{"compound": "hexagonal Bi3PtSr5", "space_group": "P63/mcm", "system": "compare: mixture", "method": "DFT-LDA", "V_0 (LDA) [Å3/atom]": 32.32, "formation energy in the local density approximation [eV atom⁻¹]": -0.928, "highest LDA on-site magnetic moment [Bohr magnetons]": 0.00}
{"compound": "monoclinic BiNaTe2", "space_group": "C2/c", "system": "(130) surface plane", "method": "r2SCAN+rVV10", "surface energy [J m⁻²]": 0.4}
{"compound": "rhombohedral Al3CuSc2", "space_group": "R-3m", "method": "r2SCAN meta-GGA", "heat of formation [eV atom⁻¹]": -0.5}
{"compound": "orthorhombic Bi2Ba3O", "space_group": "Cmcm", "system": "(131) surface plane", "method": "r2SCAN+rVV10", "surface energy [J m⁻²]": 0.5}
{"compound": "tetragonal Ba2O", "space_group": "P4/nmm", "method": "r2SCAN+rVV10", "heat of formation [eV atom⁻¹]": -1.8}
{"compound": "monoclinic VScC", "space_group": "C2/m", "method": "r2SCAN meta-GGA", "shear modulus G [GPa]": 55, "E-modulus [GPa]": 141}
{"compound": "AlNbBr8", "space_group": "Cmcm", "method": "HSE06 hybrid DFT", "theoretical band gap [eV]": 2.4}
{"compound": "cubic Ru4Cu3O12", "space_group": "Im-3", "method": "r2SCAN meta-GGA", "elongation of the Wulff shape": 1, "Wulff shape flatness": 1, "relative area of the most exposed facet family in the Wulff construction [%]": 50, "Wulff-averaged surface energy [J m⁻²]": 1.43, "ΔE_f (5 nm particle) [eV atom⁻¹]": -0.903, "ECS sphericity": 0.96}
{"compound": "cubic strontium iron molybdate (Sr2FeMoO6)", "space_group": "Fm-3m", "system": "(210) surface plane", "method": "r2SCAN meta-GGA", "surface energy [J m⁻²]": 1.2}
{"compound": "rhombohedral Cr2Bi4Ca3O19", "space_group": "R-3", "system": "(0001) surface plane", "method": "HSE06, as a correction to r2SCAN+rVV10", "remark": "from the mean of two faces 2.3 eV apart", "ionization energy (HSE06) [eV]": 8.25, "hybrid-functional (HSE06) electron affinity at the most stable facet [eV]": 5.43}
{"compound": "tetragonal ordered In0.75Al0.25Se", "space_group": "I-42m", "method": "HSE06 hybrid DFT", "theoretical E_g^dir [eV]": 0.37, "bandgap calculated with spin–orbit coupling (SOC) [eV]": 0.33}
{"compound": "monoclinic VCuKRbSe4", "space_group": "P2/c", "method": "HSE06 hybrid DFT", "theoretical band gap [eV]": 1.6}
{"compound": "Y4As2Se3", "space_group": "C2/m", "method": "r2SCAN meta-GGA", "heat of formation [eV atom⁻¹]": -2.0}
{"compound": "orthorhombic HfBaSe3", "space_group": "Pnma", "method": "r2SCAN meta-GGA", "crystallographic density D_x [g/cm3]": 6.66, "E_hull (compound itself excluded from the hull) [meV atom⁻¹]": -21, "cohesive energy [eV atom⁻¹]": 5.14}
{"compound": "rhombohedral HgCaO2", "space_group": "R-3m", "system": "H in an interstitial position", "method": "the study of a defect in DD-RSH-CAM (with r2SCAN's lattice and size correction)", "interstitial H donor level below the CBM (DD-RSH-CAM) [eV]": 1.69, "defect acceptor level above the VBM (DD-RSH-CAM) [eV]": 3.97, "DD-RSH-CAM energy separation between the deepest defect level and the nearer of the VBM and CBM [eV]": 1.69, "DD-RSH-CAM defect formation energy of the +1 hydrogen interstitial at the valence band edge (relative to gaseous H2) [eV]": -2.72}
{"compound": "rhombohedral Hg3Na16Te8", "space_group": "R-3m", "method": "G0W0 from r2SCAN (with r2SCAN's spin-orbit coupling added)", "theoretical min. direct gap (G0W0, incl. SOC) [eV]": 2.20, "theoretical energy of the minimum direct gap above E_g in G₀W₀ with SO coupling [eV]": 0.00}
{"compound": "monoclinic Ba32Y15AgO48F16", "space_group": "Cm", "method": "HSE06 hybrid DFT", "bandgap calculated with spin–orbit coupling (SOC) [eV]": 3.63}
{"compound": "tetragonal ordered K0.5Na0.5Si", "space_group": "I41/acd", "method": "DD-r2SCANH", "theoretical band gap [eV]": 1.6}
{"compound": "monoclinic Sn3MnO8", "space_group": "P2/c", "system": "neutral vacancy on the O sublattice, O-rich", "method": "r2SCAN+rVV10", "formation energy E_f [eV]": 3.6}
{"compound": "SrLa2Cu2ZnTe3Se3", "space_group": "Cm", "method": "r2SCAN+rVV10", "magnetic moment [Bohr magnetons per atom]": 0.0}
{"compound": "MnTa3O6", "space_group": "Immm", "method": "r2SCAN meta-GGA", "highest magnetic moment on any atom [Bohr magnetons]": 4.26, "magnetisation μ_0M [T]": 0.00, "abs(P(E_F)) [%]": 0.00, "E(lowest non-FM order) − E(FM) [meV per magnetic atom]": -11}
{"compound": "MnSnAs2", "space_group": "I-42d", "method": "HSE06+D3", "theoretical E_g^dir [eV]": 1.66, "crystallographic density D_x [g/cm3]": 5.24}
{"compound": "tetragonal SnAlAgS4", "space_group": "I-4", "method": "HSE06 hybrid DFT", "heat of formation [eV atom⁻¹]": -0.7}
{"compound": "ThCo2CAs", "space_group": "Cmcm", "method": "r2SCAN meta-GGA", "crystallographic density D_x [g/cm3]": 9.93, "E_hull (compound itself excluded from the hull) [meV atom⁻¹]": 197, "cohesive energy [eV atom⁻¹]": 5.62, "N(E_F) [per eV per atom]": 0.63}